Simulation summary

| Compound | Case | Theory | Remark | Result |
|---|---|---|---|---|
| Ti substituting for Si at the metastable form of the coincidence interface of C54 TiSi2(001) with N-terminated TiN(111) | substituting for Si 0.6 Å from the interface plane, one antisite atom per 1.38 nm², matched at 7:19 surface cells, rotated by 4.2°, TiN strained by -3.1% and -3.6%, with a the shortest axis and c the longest | r²SCAN | not checked against measurements; an idealized interface, with no sites tried inside the TiN; the clean interface may be only metastable; the antisite atom relaxes over 1 Å off that site | energy change on moving the solute from a substitutional site in bulk TiSi$_{2}$ to the segregation site -3.07 eV |
| antimony substituted for silicon at the (011) twin boundary in C54-structured TiSi$_{2}$ | Γ = 1/1.13 atoms/nm², orthorhombic axes labelled so that a < b < c | PBEsol | not checked against measurements | minimum segregation energy over all sites, relative to a substitutional site in bulk TiSi$_{2}$ (negative if bound) -0.14 eV |
| Mn substituting for Si at the coincidence interface of C54 TiSi2(001) with Si-terminated 3C-SiC(111) | 1 solute atom/0.59 nm², supercell matching 3:7 surface cells, rotation θ = 10.7°, ε(SiC) = 1.6%, 1%, with a < b < c | RPBE | not checked against measurements; an idealized interface, with no sites tried inside the SiC | minimum segregation energy over all sites, relative to a substitutional site in bulk TiSi$_{2}$ (negative if bound) -2.36 eV |